When one sulfur atom incorporated on the scandium sublattice of Al3Sc at 2.6 Å below the Al/Sc-terminated (111) face (S relaxes off the site) is calculated with rev-vdW-DF2 (remark: this method missed its lab check on pure metals), the energy to replace one scandium atom with sulfur, using gaseous H2S minus H2 as the source and solid scandium as the sink is 1.42 eV and the segregation energy ΔE_seg referenced to a like site 4.9 Å beneath the surface (negative values favour this site) is -0.84 eV.
We ran rev-vdW-DF2 on Al in place of one Cu atom 1.0 Å below the Al-terminated θ-CuAl2(001) surface (remark: this method missed its lab check on pure metals; run without spin, though it may be magnetic) and found that its formation energy of substitutional Al on the Cu site (referenced to the elemental solids) is 0.69 eV and its segregation energy ΔE_seg referenced to a like site 3.5 Å beneath the surface (negative values favour this site) is -0.18 eV.
When Sb substituting for one Si atom in the topmost atomic layer of Si-terminated C54 TiSi2(111) (axes a < b < c) is calculated with rev-vdW-DF2 (remark: this method missed its lab check on pure metals; the clean surface is partly reconstructed), the ΔE for host + SbH3(g) → host with Sb in place of one Si + 3/2 H2(g) + Si(s) is -1.98 eV and the segregation energy ΔE_seg referenced to a like site 4.4 Å beneath the surface (negative values favour this site) is -1.70 eV.
We ran BEEF-vdW on rescaled rev-vdW-DF2 geometries on substitutional Sb at a lattice site 0.7 Å below the stepped Mo(321) surface (remark: the same calculation in rev-vdW-DF2 missed its lab check on pure metals) and found that its ΔE for host + SbH3(g) → host with Sb in place of one Mo + 3/2 H2(g) + Mo(s) is -2.90 eV and its segregation energy ΔE_seg referenced to a like site 4.0 Å beneath the surface (negative values favour this site) is -2.40 eV.
We ran BEEF-vdW on rescaled rev-vdW-DF2 geometries on a single Al-for-Si substitution in the top atomic layer of the Si-terminated (112) facet of tetragonal-phase MoSi2 (remark: the same calculation in rev-vdW-DF2 missed its lab check on pure metals) and found that its formation energy of substitutional Al on the Si site (referenced to the elemental solids) is -0.27 eV and its segregation energy ΔE_seg referenced to a like site 4.4 Å beneath the surface (negative values favour this site) is -0.44 eV.
When B_W in WSi2(112) (tetragonal, Si-terminated, site depth 3.1 Å) (B relaxes off the site) is calculated with r2SCAN+rVV10 on rescaled rev-vdW-DF2 geometries (remark: the same calculation in rev-vdW-DF2 missed its lab check on pure metals; a host atom moved far off its site; metastable, as the impurity lies lower away from the site), the ΔE for host + BH3(g) → host with B in place of one W + 3/2 H2(g) + W(s) is 2.50 eV and the segregation energy ΔE_seg referenced to a like site 5.1 Å beneath the surface (negative values favour this site) is -1.41 eV.
We ran BEEF-vdW on rescaled rev-vdW-DF2 geometries on one S dopant at a first-layer Ir lattice site of the Ir(111) slab (S relaxes off the site) (remark: the same calculation in rev-vdW-DF2 missed its lab check on pure metals) and found that its energy to replace one iridium atom with sulfur, using gaseous H2S minus H2 as the source and solid iridium as the sink is -0.19 eV and its segregation energy ΔE_seg referenced to a like site 4.4 Å beneath the surface (negative values favour this site) is -2.68 eV.
When In in place of one Rh atom 2.2 Å below the Rh(111) surface is calculated with RPBE on rescaled rev-vdW-DF2 geometries (remark: the same calculation in rev-vdW-DF2 missed its lab check on pure metals), the ΔE for host + InH3(g) → host with In in place of one Rh + 3/2 H2(g) + Rh(s) is -1.98 eV and the segregation energy ΔE_seg referenced to a like site 4.3 Å beneath the surface (negative values favour this site) is -0.22 eV.
When In_Al in Al3Ta(110) (Al termination, depth 4.0 Å) is calculated with r2SCAN+rVV10 on rescaled rev-vdW-DF2 geometries (remark: the same calculation in rev-vdW-DF2 missed its lab check on pure metals), the ΔE for host + InH3(g) → host with In in place of one Al + 3/2 H2(g) + Al(s) is -0.81 eV.
We ran r2SCAN+rVV10 on rescaled rev-vdW-DF2 geometries on substitutional Pd at a site 4.2 Å below the Ru(0001) surface (remark: the same calculation in rev-vdW-DF2 missed its lab check on pure metals) and found that its formation energy of substitutional Pd on the Ru site (referenced to the elemental solids) is 0.47 eV.
We ran RPBE on r2SCAN geometries on Nb at an Ta site in a-Ru50Ta50 (mean over sites) (remark: not checked against measurements; a learned potential made the glass; only 2 sites gave a value) and found that its energy of substitution with Nb and Ta chemical potentials taken from the bulk elements is 0.06 eV.
When Cl in place of one Ti atom 4.2 Å below the TiN(100) surface is calculated with BEEF-vdW on rescaled rev-vdW-DF2 geometries (remark: the same calculation in rev-vdW-DF2 missed its lab check on pure metals; run without spin, though it may be magnetic), the substitutional formation energy E_f (μ_Cl from gaseous HCl minus 1/2 H2, μ_Ti from bulk solid Ti) is 8.62 eV.
We ran r2SCAN meta-GGA on Cu on Ta's site in amorphous Ta2N (mean over sites) (remark: not checked against measurements; a learned potential made the glass) and found that its energy of substitution with Cu and Ta chemical potentials taken from the bulk elements is 1.54 eV.
We ran rev-vdW-DF2 on one silicon atom incorporated on the iridium sublattice of IrAl at 2.3 Å below the Al/Ir-terminated (110) face (remark: this method missed its lab check on pure metals; metastable, as a structure with a displaced host atom lies lower) and found that its formation energy of substitutional Si on the Ir site (referenced to the elemental solids) is 1.94 eV and its segregation energy ΔE_seg referenced to a like site 4.4 Å beneath the surface (negative values favour this site) is -1.02 eV.
We ran RPBE on rescaled rev-vdW-DF2 geometries on a single Al-for-Si substitution 0.6 Å beneath the terminating Ni layer of δ-Ni2Si(100) (axes b < a < c) (remark: the same calculation in rev-vdW-DF2 missed its lab check on pure metals; the clean slab may be magnetic) and found that its formation energy of substitutional Al on the Si site (referenced to the elemental solids) is 0.34 eV.
When N-substituted Ti5Si3(0001) (one Si replaced in the terminating Si/Ti plane) is calculated with r2SCAN+rVV10 on rescaled rev-vdW-DF2 geometries (remark: the same calculation in rev-vdW-DF2 missed its lab check on pure metals; the slab may have a lower magnetic state), the ΔE for host + NH3(g) → host with N in place of one Si + 3/2 H2(g) + Si(s) is -0.50 eV and the segregation energy ΔE_seg referenced to a like site 5.1 Å beneath the surface (negative values favour this site) is -2.47 eV.
When a single As-for-Ni substitution 0.5 Å under the mixed Ni–Si termination of NiSi(111) (axes b < a < c, As relaxes off the site) is calculated with RPBE on rescaled rev-vdW-DF2 geometries (remark: the same calculation in rev-vdW-DF2 missed its lab check on pure metals), the formation energy of substitutional As on the Ni site relative to AsH3(g) − 3/2 H2(g) and ferromagnetic Ni(s) is 0.31 eV.
We ran r2SCAN+rVV10 on rescaled rev-vdW-DF2 geometries on F in place of one Si atom 4.6 Å below the Si-terminated NiSi2(111) surface (F relaxes off the site) (remark: the same calculation in rev-vdW-DF2 missed its lab check on pure metals) and found that its substitutional formation energy E_f (μ_F from gaseous HF minus 1/2 H2, μ_Si from bulk solid Si) is 1.87 eV.
We ran BEEF-vdW on rescaled rev-vdW-DF2 geometries on iodine incorporated substitutionally at one lattice site 1.9 Å into ferromagnetic cobalt from its (0001) surface (remark: the same calculation in rev-vdW-DF2 missed its lab check on pure metals) and found that its E_sub (I from HI(g) − ½ H2(g), Co to FM bulk Co) is 3.28 eV and its segregation energy ΔE_seg referenced to a like site 4.0 Å beneath the surface (negative values favour this site) is 0.29 eV.
We ran RPBE on rescaled rev-vdW-DF2 geometries on a single S-for-Co substitution 3.0 Å under the mixed Co–Si termination of CoSi(100) (S relaxes off the site) (remark: the same calculation in rev-vdW-DF2 missed its lab check on pure metals; the clean slab may be magnetic) and found that its E_sub (S vs. H2S(g) − H2(g), Co vs. FM solid Co) is 3.89 eV.
When one boron atom incorporated on the ruthenium sublattice of RuAl at 4.2 Å below the Al/Ru-terminated (110) face (B relaxes off the site) is calculated with rev-vdW-DF2 (remark: this method missed its lab check on pure metals), the ΔE for host + BH3(g) → host with B in place of one Ru + 3/2 H2(g) + Ru(s) is 1.10 eV.
We ran rev-vdW-DF2 on the ZrSi2(021) slab with one I atom substituted at the Zr site 4.6 Å below its Si-terminated surface (axes c < a < b, I relaxes off the site) (remark: this method missed its lab check on pure metals; a host atom moved far off its site) and found that its substitutional formation energy E_f (μ_I from gaseous HI minus 1/2 H2, μ_Zr from bulk solid Zr) is 5.40 eV.
We ran RPBE on r2SCAN geometries on Ir at an Ta site in a-Ta75Si25 (mean over sites) (remark: not checked against measurements; a learned potential made the glass) and found that its energy of substitution with Ir and Ta chemical potentials taken from the bulk elements is -1.10 eV.
We ran RPBE on rescaled rev-vdW-DF2 geometries on the TaSi2(10-12) slab with one Ni atom substituted at the Ta site 1.2 Å below its Si-terminated surface (remark: the same calculation in rev-vdW-DF2 missed its lab check on pure metals) and found that its formation energy of substitutional Ni with respect to elemental solid Ta and ferromagnetic bulk Ni is 0.84 eV and its segregation energy ΔE_seg referenced to a like site 4.2 Å beneath the surface (negative values favour this site) is -1.42 eV.